Calculated properties

Within r2SCAN, molybdenum replacing silicon in hexagonal Co3Si (P6_3/mmc, hexagonal) (1 out of 6) is found to have a per-atom volume change ΔV/V0 of 1.947 %.
Within DD-RSH-CAM, a neutral S-on-Tl antisite in Li2ThTl2S4 (C2/m) (36-atom cell) is found to have a calculated largest energy gap near the Fermi level of 2.144 eV, a calculated gap between the highest occupied and lowest unoccupied levels of 0.780 eV, a total spin magnetic moment of the cell of 1 μB and a highest spin moment of any atom of 0.229 μB.
The (010) surface of Sc3SbSe2 (C2/c) (5.9 Å film) was studied in PBEsol, where its DOS within ~0.2 eV of EF equals 0.476 states/eV per atom.
A neutral barium vacancy defect in cubic OsBaO3 (35-site supercell) was studied in HISS, where its highest spin moment of any atom equals 1.357 μB.
Palladium replacing platinum in tetragonal SnPtBaGe2 (I4mm, tetragonal) (1 out of 5) was studied in r2SCAN+SOC (remark: doubtful: it includes the strain energy of another functional's geometry), where its energy of substitution equals 0.4 eV.
trigonal InAl2Si3C3N3 (P31m, trigonal) was studied in WC (remark: doubtful), where its directional harmonic mean hole mass ⟨1/mh*⟩⁻¹ equals 0.742 m0.
Within SCAN, a neutral Mo interstitial in MoPO4 (Cmcm) (48-atom cell) (remark: not the ground state; doubtful) is found to have a total spin magnetic moment of the cell of 18 μB and a highest spin moment of any atom of 2.550 μB.
Nickel replacing silicon (4-fold site) in hexagonal Pt2Si3 (P6_3/mmc, hexagonal) (1 out of 18) was studied in r2SCAN, where its DOS within ~0.4 eV of EF equals 0.289 states/eV per atom.
Within SCAN, a sheet of In5GaTeSe5 (Cm) (2 layers) (remark: doubtful) is found to have an ionisation energy of 5.7 eV.
Within WC, K2YScTe8 (P422) (remark: doubtful: it includes the strain energy of another functional's geometry) is found to have an enthalpy of formation of -0.9 eV/atom.
Within HISS, a (10-10) slab of trigonal Sn6In2CuAu3 (P-3m1, trigonal) (11.4-Å-thick slab) (remark: doubtful: it includes the strain energy of another functional's geometry) is found to have a surface energy per unit area of 0.6 J m-2.
Within PET-OMat-S (machine-learned potential), a neutral iron vacancy defect (next to 2 Co, 4 Fe, 2 Mn and 4 Ni) in monoclinic Ni2CoFe4Mn (P2/m, monoclinic) (32-atom cell, chemical potentials of the pure elements) is found to have a formation energy of 1.8 eV.